When the gas-phase reaction Si5H12 + HF → Si(SiH3)3F + SiH4 is calculated with CCSD(T)//PBE0-D3(BJ) (remark: not checked against measurements; the barrier from the reactants' complex may be much higher), the apparent enthalpy barrier of the single step at 298 K, relative to infinitely separated reactants is 178.8 kJ mol⁻¹.
When the gas-phase reaction Mo(CO)5 + C6H5OH → MoH(OC6H5)(CO)5 (second reactant: a molecular model of a phenolic hydroxyl; surface modeled: an oxidised carbon mask, or a resist) is calculated with ωB97M-V//ωB97X-D3(BJ) (remark: not checked against measurements), the ΔH‡(298 K) relative to separated reactants on the singlet surface is 80.4 kJ mol⁻¹.
When the gas-phase abstraction BCl3 + CH3 → BCl2 + CH3Cl is calculated with r2SCAN-D4//ωB97X-D3(BJ) (remark: the same calculation in ωB97M-V missed its lab check on activation energies; the saddle lies below the separated products), the H(TS) − H(separated reactants) at 298 K on the doublet (S = 1/2) surface is 125.6 kJ mol⁻¹.
When the reaction MoF5(g) + SiH4(g) → Mo(SiH3)F4(g) + HF(g) is calculated with CCSD(T)//ωB97X-D3(BJ) (remark: not checked against measurements; its basis overbinds saddles with such heavy atoms, so the barrier is probably too low), the H(TS) − H(separated reactants) at 298 K on the doublet (S = 1/2) surface is 134.3 kJ mol⁻¹.
We ran CCSD(T)//PBE0-D3(BJ) on the gas-phase reaction TaCl4(NHiPr) → TaCl4(NH2) + propene (remark: not checked against measurements) and found that its single-step enthalpy barrier at 298 K is 234.6 kJ mol⁻¹.
We ran ωB97M-V//PBE0-D3(BJ) on the gas-phase reaction Ir(C5Me5)(chd) + NH3 → Ir(NH2)(chd) + C5Me5H (chd: 1,3-cyclohexadiene) (remark: not checked against measurements; the saddle lies below the separated products; the barrier from the reactants' complex may be much higher) and found that its apparent enthalpy barrier of the single step at 298 K, relative to infinitely separated reactants is 191.8 kJ mol⁻¹, its one-step Gibbs activation energy at 298 K and 1 bar with respect to the free reactants is 240 kJ mol⁻¹, its one-step Gibbs activation energy at 500 K and 1 bar with respect to the free reactants is 273 kJ mol⁻¹ and its one-step Gibbs activation energy at 700 K and 1 bar with respect to the free reactants is 306 kJ mol⁻¹.
When the gas-phase reaction Pt(MeCp)Me3 + H2 → Pt(MeCp)HMe2 + CH4 is calculated with ωB97M-V//PBE0-D3(BJ) (remark: not checked against measurements; oxidative addition wasn't searched), the apparent enthalpy barrier of the single step at 298 K, relative to infinitely separated reactants is 187.7 kJ mol⁻¹, the one-step Gibbs activation energy at 298 K and 1 bar with respect to the free reactants is 222 kJ mol⁻¹, the one-step Gibbs activation energy at 500 K and 1 bar with respect to the free reactants is 247 kJ mol⁻¹ and the one-step Gibbs activation energy at 700 K and 1 bar with respect to the free reactants is 272 kJ mol⁻¹.
We ran CCSD(T)//ωB97X-D3(BJ) on the gas-phase abstraction SiCl4 + CH3 → SiCl3 + CH3Cl (remark: the same calculation in ωB97M-V missed its lab check on activation energies) and found that its H(TS) − H(separated reactants) at 298 K on the doublet (S = 1/2) surface is 136.9 kJ mol⁻¹.